DFT results

## SnMoO₂ [C2/m]
r2SCAN, from the optical spectrum results
plasma frequency ωp of the free electrons: 5.17 eV